DFT results

Crystal; System; Theory; Remark; Result
TiO2(001) (anatase, hydroxylated, terminal OH at 4.7 nm⁻²); "surface O atom (bonded to Ti, and to Hf of the adsorbate; 0.2 Å below the adsorbate-free surface's top heavy atom) beside the adsorbed product of the step O-H* + HfCl4 → O-HfCl3* + HCl, surface coverage 0.78 nm⁻²"; r2SCAN+rVV10; "the real surface's full reconstruction is left out; the product may have lower forms"; "O–Ti bond length 1.77 Å; r(O_surf–Hf_ads) 1.95 Å"
silanol-terminated SiO2 (α-cristobalite, (101) face) with 4.9 single ≡Si–OH sites per nm²; "O atom (in Cl3H2HfO3Ti; bonded to Ti and Hf) of the adsorbed product of the step Hf-O-H* + TiCl4 → Hf-O-TiCl3* + HCl (earlier: HfCl4 binds at O-H and loses Cl as HCl, then H2O replaces the grafted group's Cl with OH, releasing HCl (three times)), surface coverage 0.61 nm⁻²"; r2SCAN+rVV10; the product may have lower forms; "O–Ti bond length 1.78 Å; O–Hf bond length 2.00 Å; vertical position with respect to the top non-H surface atom prior to adsorption 1.6 Å"
TiN(111), with a full layer of O in the places of the next N; "surface O atom (bonded to 3 Ti; level with the surface's top heavy atom; one of 12 alike)"; r2SCAN+rVV10; an idealized termination; O–Ti bond length 1.96 Å